DFT results

r2SCAN gives an O atom (bonded to 3 In and 1 Zn at 2.08 to 2.13 Å) in glassy InGaZnO$_4$ (defect-free, quenched sample 6) (remark: such values missed their lab check; a learned potential made the glass) a quadrupole coupling C_Q of ¹⁷O of 1.86 MHz and a field-gradient asymmetry η of 0.62.